Calculated properties

WMo3S7Te [P3m1, #156], antimony-on-molybdenum substitution (Sb_Mo) (site 3 of 3), 1-in-9 replacement | PBE+D3(BJ) | unit-cell edge length a: 3.197 Å | lattice constant c: 25.01 Å | mean dopant–neighbour distance over the 6 closest atoms: 2.821 Å | relative change in volume per atom: 2.061 %
W3Mo intermetallic [R-3m, #166], chromium-on-molybdenum substitution (Cr_Mo), biaxial ε∥ = +1% in (0001) ({111} in cubic indices), 12.5% Cr | DFT-PBE | unit-cell edge length a: 9.084 Å | lattice constant c: 2.713 Å | mean dopant–neighbour distance over the 8 closest atoms: 2.737 Å | relative change in volume per atom: -0.502 %
Hf3ZrSe8 (hafnium zirconium selenide) [P2/m, #10] | PBE+D3(BJ) | unit-cell edge length a: 6.457 Å | unit-cell edge length b: 3.728 Å | lattice constant c: 12.12 Å
TiW4 intermetallic [C2/m, #12] | DFT-PBEsol | unit-cell edge length a: 12.92 Å | unit-cell edge length b: 4.443 Å | lattice constant c: 2.746 Å | calculated density: 16.67 g/cm³ | average nearest-neighbour interatomic distance: 2.706 Å | lattice parameter β (conventional cell): 98.20 degrees
Th2GaH4 (thorium gallium hydride) [I4/mcm, #140], silicon-on-gallium substitution (Si_Ga), 1-in-6 replacement | DFT (r2SCAN) | unit-cell edge length a: 7.537 Å | lattice constant c: 6.524 Å | mean dopant–neighbour distance over the 18 closest atoms: 3.157 Å | relative change in volume per atom: -0.474 %
Hf3ZrN4 (hafnium zirconium nitride) [Pm-3m, #221], molybdenum-on-zirconium substitution (Mo_Zr), 1-in-4 replacement | DFT-PBE | unit-cell edge length a: 4.542 Å | mean dopant–neighbour distance over the 6 closest atoms: 2.277 Å | relative change in volume per atom: -1.051 %
Ga2AlBi3 intermetallic [I-4m2, #119] | DFT-PBEsol | unit-cell edge length a: 4.483 Å | lattice constant c: 18.97 Å | calculated density: 6.913 g/cm³ | average nearest-neighbour interatomic distance: 2.741 Å | closest atom–atom distance: 2.739 Å
α-Li3N, nickel-on-lithium substitution (Ni_Li) (6-fold site), 1-in-24 replacement | DFT-PBEsol | unit-cell edge length a: 3.573 Å | lattice constant c: 3.859 Å | mean dopant–neighbour distance over the 6 closest atoms: 2.106 Å | relative change in volume per atom: -1.690 %
Hf3ZrO8 (hafnium zirconium oxide) [Pmm2, #25], nitrogen-on-oxygen substitution (N_O) (site 3 of 6), 3.12% N doping | DFT-PBEsol | unit-cell edge length a: 3.575 Å | unit-cell edge length b: 7.154 Å | lattice constant c: 5.173 Å | mean dopant–neighbour distance over the 2 closest atoms: 2.085 Å | relative change in volume per atom: 0.336 %
CdHgSTe [P2] | DFT-PBE | unit-cell edge length a: 7.793 Å | unit-cell edge length b: 4.343 Å | lattice constant c: 10.03 Å
Y2CO [R-3m, #166], fluorine-on-oxygen substitution (F_O), 1-in-7 replacement | DFT-PBEsol | unit-cell edge length a: 3.500 Å | lattice constant c: 16.95 Å | mean dopant–neighbour distance over the 6 closest atoms: 2.567 Å | relative change in volume per atom: 0.666 %
GeSiCSn [P63mc], In substituting for Ge, 1 in 8 | DFT (r2SCAN) | unit-cell edge length a: 3.722 Å | lattice constant c: 12.51 Å | mean dopant–neighbour distance over the 4 closest atoms: 2.528 Å | relative change in volume per atom: 1.580 %
Cd2Mn3O8 (cadmium manganese oxide) [P63mc, #186] | DFT-PBE | unit-cell edge length a: 5.902 Å | lattice constant c: 10.36 Å
stishovite (SiO2), hafnium-on-silicon substitution (Hf_Si), 1-in-8 replacement | DFT-PBEsol | unit-cell edge length a: 4.295 Å | lattice constant c: 2.752 Å | mean dopant–neighbour distance over the 6 closest atoms: 1.996 Å | relative change in volume per atom: 7.577 %
ScN [I4/mmm], under -1% of biaxial strain in the (001) plane | DFT-PBEsol | unit-cell edge length a: 3.126 Å | lattice constant c: 4.499 Å
Ga2TeSe, 2D form | DFT-PBEsol | unit-cell edge length a: 3.907 Å | thickness d from the bottommost to the topmost atom: 4.890 Å